Calculations on cubic ZnSe (110) on tetragonal BaTiO3 (110), coincidence cell 3 with r2SCAN+rVV10 with HSE06 band edges yield a valence-band edge of ZnSe above that of BaTiO3 of 1.75 eV and a conduction-band edge of ZnSe above that of BaTiO3 of 0.812 eV.

With r2SCAN+rVV10, we obtain for P21/m HfTe3(001) on Pnma PtSi(101) a work of interfacial separation of 0.950 J/m2, a d_min (film–substrate) of 2.66 angstrom and a ΔΦ (HfTe3 relative to PtSi) of -0.130 eV.

Calculations on a tetragonal Ti5Si4 (001)/cubic Mo3Si (100) stack with r2SCAN+rVV10 yield a work of interfacial separation of 5.09 J/m2, a d_min (film–substrate) of 2.42 angstrom and a ΔΦ (Ti5Si4 relative to Mo3Si) of 0.349 eV.

Calculations on cubic BP (111)B on hexagonal InGaO3 (0001), coincidence cell 2 with r2SCAN+rVV10 with HSE06 band edges yield a valence-band edge of BP above that of InGaO3 of 3.20 eV and a conduction-band edge of BP above that of InGaO3 of 1.86 eV.

Calculations on hexagonal Dy (10-10) on top of cubic ZnSe (110), coincidence cell 2 with r2SCAN+rVV10 with HSE06 band edges (remark: this method failed a lab check: a barrier's change between two metals on one substrate; 4f levels left out) yield an n-type Schottky barrier height of 0.694 eV and a p-type Schottky barrier height of 1.65 eV.

With r2SCAN+rVV10, we obtain for a cubic TmMg (100)/hexagonal WC (10-11) stack a work of interfacial separation of 4.06 J/m2, a d_min (film–substrate) of 2.41 angstrom and a ΔΦ (TmMg relative to WC) of -1.06 eV.

Calculations on a monoclinic TaTe2 (20-1)/cubic ScF3 (110) stack with r2SCAN+rVV10 (remark: this method failed a lab check: work of separation) yield a work of interfacial separation of 0.139 J/m2.

With r2SCAN+rVV10, we obtain for a fcc Al (111)/tetragonal CdAs2 (110) stack a d_min (film–substrate) of 2.64 angstrom and a potential step due to the interface dipole of 0.253 eV.